1. tetragonal titanium diantimonide (I4/mcm, no. 140), neutral Sb-on-Ti antisite defect, 24-atom supercell, Sb-rich conditions: PBE (remark: doubtful: it includes the strain energy of another functional's geometry) formation energy E_f 2.14 eV
2. monoclinic GeSi2N4 (P21/m, no. 11), neutral Si-on-Ge antisite defect, supercell size: 28 atoms, reference: pure elements: PET-MAD-S 1.6+D3(BJ) (machine-learned potential) formation energy E_f -2.57 eV
3. YCI, neutral Y-on-I antisite defect in a sheet, supercell size: 24 atoms, reference: pure elements: PBE (remark: doubtful: it includes the strain energy of another functional's geometry) formation energy E_f 4.28 eV
4. In2Ga2As3Sb (Pm), neutral Ga-on-As antisite (site 3 of 3), 32-atom cell, from the pure elements: WC (remark: doubtful: it includes the strain energy of another functional's geometry) formation energy E_f 1.57 eV
5. Zn4SSeTe2 (P3m1), neutral Te vacancy (site 1 of 2), 32-atom cell, from the pure elements: PET-MAD-S 1.6 (machine-learned potential) formation energy E_f 3.31 eV
6. tetragonal ordered In0.5Ga0.5As (P-4m2, no. 115), neutral native As interstitial, supercell size: 24 atoms, reference: pure elements: LDA (remark: doubtful: it includes the strain energy of another functional's geometry) formation energy E_f 2.43 eV
7. HfZrSi2O8 (I-4m2), neutral Si vacancy (site 2 of 2), 36-atom cell, from the pure elements: PET-OMat-S (machine-learned potential) formation energy E_f 14.62 eV
8. rhombohedral ordered Ge0.25Si0.75 (R3, no. 146), neutral native Ge interstitial, 24-atom supercell, Si-rich conditions: PBEsol formation energy E_f 2.57 eV
9. monoclinic ordered TiGe0.5Si1.5 (C2, no. 5), neutral Si vacancy defect (next to 2 Ge, 3 Si and 5 Ti), supercell size: 36 atoms, reference: pure elements: PET-OMAD-S (machine-learned potential) formation energy E_f 2.21 eV
10. A15 Mo3Al (Pm-3n, no. 223), neutral Al vacancy defect, 32-atom supercell, Al-rich conditions: PET-OMat-S (machine-learned potential) formation energy E_f 3.58 eV
11. orthorhombic ordered Zr0.5Ti0.5Si2 (Amm2, no. 38), neutral Si vacancy defect (site 1 of 4), supercell size: 30 atoms, reference: pure elements: MACE-MPA-0 (machine-learned potential) formation energy E_f 1.00 eV
12. trigonal magnesium silicon nitride (P3m1, no. 156), neutral Si-on-Mg antisite defect, supercell size: 36 atoms, reference: pure elements: SevenNet-0 (machine-learned potential) formation energy E_f -0.13 eV
13. monoclinic Mo3Ag (P2/m, no. 10), neutral Ag-on-Mo antisite defect (14-fold site), 24-atom supercell, Mo-rich conditions: PBEsol formation energy E_f -0.57 eV
14. orthorhombic Fe2CoNiB2 (Fmm2, no. 42), neutral Co vacancy defect, supercell size: 36 atoms, reference: pure elements: MACE-MPA-0 (machine-learned potential) formation energy E_f 1.62 eV
15. rhombohedral ordered Mg0.5Zn0.5O (R-3m, no. 166), neutral Mg vacancy defect, 28-atom supercell under -1.6% (0001) biaxial strain ({111} of the parent cubic lattice), pure-element chemical potentials: LDA (remark: doubtful) formation energy E_f 7.57 eV
16. BaPdF4 (I4/mcm), neutral Pd vacancy, 24-atom cell, from the pure elements: PBE formation energy E_f 1.77 eV
17. monoclinic GeSiN2O (Cm, no. 8), neutral O vacancy defect, -1.5% biaxial epitaxial strain on (001) (ordered-phase indexing), 35-atom simulation cell, elemental phases as reference: PBE formation energy E_f 3.87 eV
18. pyrite-type osmium diselenide, neutral Se vacancy defect, 24-atom supercell, Os-rich conditions: PBEsol formation energy E_f 4.21 eV
19. trigonal HfTaSe4 (P-3m1, no. 164), neutral Ta vacancy defect, supercell size: 24 atoms, reference: pure elements: r²SCAN+rVV10 (remark: doubtful: it includes the strain energy of another functional's geometry) formation energy E_f 3.19 eV
20. FeSi-type RuSi (P213), neutral Si vacancy, 32-atom cell, Si-rich: PBEsol formation energy E_f 3.23 eV
21. hexagonal ordered GaSe0.5S0.5 (P63mc, no. 186), neutral Se-on-Ga antisite defect (next to 1 Ga and 3 Se), biaxially strained by -1.5% in the (0001) plane, supercell of 32 atoms, pure-element chemical potentials: PET-OMat-S+D3(BJ) (machine-learned potential) formation energy E_f 2.22 eV
22. HfSTe, neutral S vacancy defect in a sheet, supercell size: 36 atoms, reference: pure elements: PBE formation energy E_f 3.90 eV
23. triclinic In2Ga5As7 (P1, no. 1), neutral Ga vacancy defect (site 3 of 5), supercell size: 28 atoms, reference: pure elements: MACE-MPA-0 (machine-learned potential) formation energy E_f 2.21 eV
24. AuCu3-type LuGa3, neutral Ga-on-Lu antisite defect, 32-atom supercell, Lu-rich conditions: MACE-MPA-0 (machine-learned potential) formation energy E_f 3.36 eV
25. rhombohedral ordered Ge0.5Si2.5N4 (R-3m, no. 166), neutral Si vacancy defect (4-fold site), supercell size: 28 atoms, reference: pure elements: r²SCAN (remark: doubtful: it includes the strain energy of another functional's geometry) formation energy E_f 10.30 eV
26. MgLa6In (Cm), neutral La vacancy (site 4 of 6), 24-atom cell, from the pure elements: PET-OMAD-S (machine-learned potential) formation energy E_f 1.42 eV
27. rhombohedral ordered In0.5Al0.5Sb (R3m, no. 160), neutral Al vacancy defect, supercell size: 28 atoms, reference: pure elements: SevenNet-l3i5 (machine-learned potential) formation energy E_f 1.09 eV
28. monoclinic ordered Hf0.5Zr0.5O2 (Pc, no. 7), neutral Zr vacancy defect, supercell size: 24 atoms, reference: pure elements: PBE (remark: doubtful: it includes the strain energy of another functional's geometry) formation energy E_f 15.69 eV
29. orthorhombic ordered Zr0.25Ti0.75Si2 (Amm2, no. 38), neutral Si vacancy defect (next to 4 Si and 4 Ti), supercell size: 36 atoms, reference: pure elements: PBEsol formation energy E_f 1.54 eV
30. anatase hafnium(IV) oxide (I41/amd, no. 141), neutral O vacancy defect, 30-atom supercell, O-rich conditions: SevenNet-0 (machine-learned potential) formation energy E_f 7.10 eV
31. zinc-blende GaN (F-43m), neutral N interstitial, 32-atom cell, N-rich: PBE+D3 (remark: doubtful: it includes the strain energy of another functional's geometry) formation energy E_f 5.51 eV
32. cubic Hf3SnO8 (P-43m, no. 215), neutral interstitial Cu, supercell size: 24 atoms, reference: pure elements: SevenNet-0+D3(BJ) (machine-learned potential) formation energy E_f 5.60 eV